[vdW-DF2] VCl3 (vanadium chloride) (space group R-3), nanosheet, 1 layer thick: work function = 6.07 eV
[r²SCAN] intermetallic Zr2NbAu (110) surface (space group P4/mmm), 9.7 Å thick layer: surface energy = 1.75 J/m2
[GGA-PBEsol] Sc4TlIn3Se8 (scandium thallium indium selenide) (space group R-3m): formation energy = -1.20 eV/atom
[OFR2] intermetallic HfTiInAl (space group P4mm): density of states within about 0.4 eV of the Fermi level = 0.738 states/eV per atom
[HSE] BaAg3Sb2 (barium silver antimonide) (space group C2/m), (110) facet, 8.8 Å thick layer: work function = 3.51 eV
[MACE-MPA-0 (machine-learned potential)] Cu2ZnIn2SeS4 (space group Cm): bulk modulus = 61 GPa
[HISS] Pb2Ti3O8 (space group C2/m), (110) surface, 16.0 Å film: calculated band gap = 4.07 eV
[PBEsol+DMFT] Rb2MnI6 (rubidium manganese iodide) (space group Fm-3m), neutral v(I) center, calculated in a cell of 36 atoms: largest lasting moment of a d shell in the paramagnet = 4.333 μB, largest instantaneous moment of a d shell = 4.413 μB
[GGA-PBEsol] intermetallic RhGa4Al (space group I4/mcm): volume = 16.2 Å³/atom
[r²SCAN] La3TiSb5 (lanthanum titanium antimonide) (space group P6_3/mcm), Mg(Ti) center, substituted fraction x = 1/4: density of states within about 0.4 eV of the Fermi level = 0.347 states/eV per atom
[HSE] Rb2PdBr4Cl2 (101) surface (space group I4/mmm), 17.6 Å thick layer: calculated smallest direct gap = 1.892 eV
[r²SCAN] intermetallic Sc3Zn7Ga2 (100) surface (space group C2/m), 4.2 Å thick layer: surface energy = 1.12 J/m2